Computed values

| Formula | Symmetry | System | Theory | Remark | Result |
|---|---|---|---|---|---|
| a-HfO$_2$ surface, F surface density 6.7 nm⁻² | - | ligand transfer F* + Zn(C2H5)2 → C2H5* + ZnF(C2H5), which hands C2H5 to a top Hf atom (originally bonded to 5 F and 1 O), lateral cell area of 1.19 nm² | r²SCAN+rVV10 | one patch of a glass that a learned potential made; the surface is metastable, as it has a lower form | Bader charge of the reacting Hf atom at the transition state 2.73 e; Bader charge of the reacting F atom at the transition state -0.75 e; Bader charge of the reacting Zn atom at the transition state 1.06 e; Bader charge of the reacting C atom at the transition state -0.47 e |
| non-crystalline InGaZnO$_4$ | - | In atom (with a share of the trapped electrons; neighbours O at 2.06, 2.31, 2.31 and 2.38 Å; nearest metal Zn at 2.86 Å; 1.63 Å from the defect) at an O vacancy (charge 0; the missing O was bonded to 3 In and 1 Zn; nearest metals Zn at 1.6 Å, In at 1.6 Å, In at 2.3 Å, In at 2.5 Å and Ga at 3.6 Å) | HSE06 on r²SCAN geometries | such values missed their lab check, which had only other elements; a learned potential made the glass | C_Q(¹¹⁵In) -350 MHz; EFG asymmetry parameter η 0.53 |
| In-Ga-Zn oxide (amorphous, 1:3:6 metal atomic ratio) | - | O atom (bonded to 1 In, 1 Ga and 1 Zn; 3.63 Å from the defect) at an O vacancy (charge +2; the missing O was bonded to 1 In, 1 Ga and 1 Zn; nearest metals Ga at 2.3 Å, Zn at 2.4 Å, In at 2.5 Å, Ga at 2.7 Å and Zn at 3.2 Å) | DFT-r2SCAN | not checked against measurements; a learned potential made the glass; without the cell's charged background, about 0.2 eV higher per unit of positive charge; with the core hole its sign may differ | initial-state chemical shift of the O 1s binding energy from its mean in the defect-free film -0.08 eV; initial-state contribution to the O 1s binding energy shift, referenced to the same atom with no defect present 0.17 eV |
| diamond cubic Si | Fd-3m | Ag on Si's site, charge -2, spin 1/2, about C1 symmetry, nucleus: Si with 4 Si at 2.34 to 2.37 Å, 5.92 Å from the atom with the most spin | DD-PBE0 on HSE06 geometries | the isotropic part lacks core polarization | A$_{iso}$(²⁹Si) -14.9 MHz; anisotropic HF interaction constant b for ²⁹Si (defined by A∥ = a + 2b) -2.56 MHz |
| Ru(0001) (clean surface) | - | reaction Ru(EtCp)(NC4H4) → C11H12NRu* + H* (by C-H scission; Ru(EtCp)(NC4H4) = (ethylcyclopentadienyl)(pyrrolyl)ruthenium), 1.01 nm² surface unit cell, gas-phase pressure of 10 Pa | transition-state theory on optB88-vdW//r²SCAN+rVV10 | r2SCAN+rVV10 missed its lab check on sticking probabilities; crowded by its periodic images; the adsorbed molecule has a nearly broken bond; with estimated vibrations | Arrhenius activation energy of the reaction from the adsorbed state at 250 °C 0.82 eV; common logarithm of the forward reaction rate coefficient (per second, from the adsorbed state) at 250 °C 5.5 |
| gallium monophosphide | F$\bar{4}$3m, no. 216 | tensile loading in the [111] direction, uniaxial stress state | RPBE | not checked against measurements | critical engineering strain ε$_c$ at peak tensile stress 14.2 % |
| non-crystalline Al$_2$O$_3$ with 7.2 surface OH groups per square nanometer | - | bis(tert-butylimido)bis(dimethylamido)molybdenum adsorbed on a full inhibitor layer of butylphosphonic acid (bound by BuPO3H2 + OH* → PC4H10O3* + H2O; 5.4 per nm²), less one molecule per cell,, lateral cell area: 1.11 nm² | optB88-vdW//r²SCAN+rVV10 | not checked against measurements; crowded by its periodic images; one patch of a glass that a learned potential made; the reference layer relaxed to a lower form; the slab has a lower form | non-dissociative adsorption energy (negative if bound) -1.28 eV |
| In-Zn-O in the amorphous phase (In:Zn at. ratio 2:1) | - | O atom (bonded to 2 In and 1 Zn; 2.86 Å from the defect) at an O vacancy holding one H (charge +1; as H on metal; the missing O was bonded to 3 In and 1 Zn; nearest metals Zn at 1.8 Å, In at 2.1 Å, In at 2.3 Å, In at 2.6 Å and In at 3.4 Å) | HSE06 on r²SCAN geometries | such values missed their lab check; a learned potential made the glass | ¹⁷O C_Q 5.61 MHz |
| the reaction CH2CC* → CHCC* + H* on Mo(321) | - | - | optB88-vdW//rev-vdW-DF2 | the same calculation in rev-vdW-DF2 missed its lab check | activation energy from the adsorbed reactant 0.56 eV |
| α-cristobalite SiO$_2$(101) at a hydroxyl coverage of 4.9 nm⁻² (one OH per silanol Si) | - | reaction O-H* + SiMe3(NHSiMe3) → O-SiMe2(NHSiMe3)* + CH4 (first ligand exchange), periodic cell with a 1.63 nm² cross section | transition-state theory on rev-vdW-DF2//r²SCAN+rVV10 | r2SCAN+rVV10 missed its lab check on barriers | log10 surface reaction rate constant (s⁻¹, from the adsorbed state, 100 °C) -10.5; log10 surface reaction rate constant (s⁻¹, from the adsorbed state, 200 °C) -5.8; log10 surface reaction rate constant (s⁻¹, from the adsorbed state, 300 °C) -2.7; log10 surface reaction rate constant (s⁻¹, from the adsorbed state, 400 °C) -0.5 |
| In-Ga-Zn oxide (amorphous, 2:1:1 metal atomic ratio) | - | In atom (with a share of the trapped electrons; neighbours O at 2.09, 2.13, 2.18 and 2.41 Å; nearest metal In at 2.86 Å; 1.47 Å from the defect) at an O vacancy (charge 0; the missing O was bonded to 3 In and 1 Ga; nearest metals In at 1.5 Å, In at 1.9 Å, Ga at 2.4 Å, In at 2.8 Å and Zn at 3.2 Å) | LAK ΔSCF on r²SCAN geometries | not checked against measurements; a learned potential made the glass; includes a lasting rearrangement of the glass | indium 3d core-level binding energy minus its mean value in the film without defects -0.23 eV |
| Ge dangling bond (backed by three Ge) with added F near the interface of nitrided GeO2 on Ge(001) | - | z = 0.9 Å into Ge, with z = 0 at interface 1 | HISS | one site in one model; the site was built around H, so may be tight; a lower structure may be missing; not checked against measurements | F binding energy at fixed charge state q = 0 (free-atom reference, positive = bound) 4.34 eV; binding energy E$_b$ with respect to a free F atom (E$_F$ at the Ge VBM, E$_b$ > 0 if bound) 4.34 eV; binding energy relative to an isolated F atom with the Fermi level at Ge midgap (positive = bound) 4.14 eV; fluorine binding energy referenced to the free atom for a Fermi level at the germanium conduction band edge (positive when bound) 3.68 eV |
| a-Si$_3$N$_4$ slab carrying 4.3 F and 4.3 NH per nm² of surface | - | etch step (*N)SiF3 + COF2(g) → *N(COF) + SiF4(g) (COF2 breaking the last Si-N back bond; once the site has reacted with 2 HF), initial coordination shell of the reacting Si: 3 F at 1.57, 1.58 and 1.58 Å plus 1 N at 1.67 Å, scissile bond 1.67 Å, supercell area 1.16 nm² | r²SCAN+rVV10 | not checked against measurements; its edge-sharing tetrahedra may be unusually reactive; one patch of a glass that a learned potential made; one site of one small amorphous model; the surface is metastable, as it has a lower form | reaction energy from separated reactants to separated products -0.93 eV; energy of reaction from infinitely separated reactants to surface-bound products prior to desorption -1.36 eV; desorption energy of the gas-phase product 0.43 eV |
| Ga-Zn-O in the amorphous phase (Ga:Zn at. ratio 1:2) | - | O vacancy (charge +1; the missing O was bonded to 1 Ga and 3 Zn; nearest metals Ga at 1.9 Å, Zn at 2.2 Å, Zn at 2.3 Å, Zn at 2.5 Å and Zn at 3.5 Å) | DFT-HSE06 | not checked against measurements; a learned potential made the glass; it may ionize in a larger cell | relative energy referenced to the average of the two adjacent charge states (if positive, not stable at any Fermi level) 0.60 eV |
| atomic H adlayer on Si-terminated C49-TiSi$_2$(021) (a < c < b) | - | simulation cell of 1.36 nm² in the surface plane | rev-vdW-DF2 | not checked against measurements; the surface itself rearranges | average formation energy per adsorbed species at 22.1 per square nanometre, relative to H$_2$ in the gas phase -0.10 eV; average formation energy per adsorbed species at 23.6 per square nanometre, relative to H$_2$ in the gas phase -0.08 eV |
| bare Co(0001) slab | - | surface Co atom (bonded to H and 9 Co, and to As of the adsorbate; 0.1 Å above the adsorbate-free surface's top heavy atom) beside reacted AsH3 (split into As (on Co) and 3 × H (on Co)), surface coverage 1.19 nm⁻² | r²SCAN ΔSCF on r²SCAN+rVV10 geometries | its lab check passed, but had no case like this; its calibration, in a metal, may not carry over; other products may be lower; about the mean of a spin-split line | Co 2p3/2 binding energy (referenced to the Fermi level, calibrated to one measured line) 778.35 eV |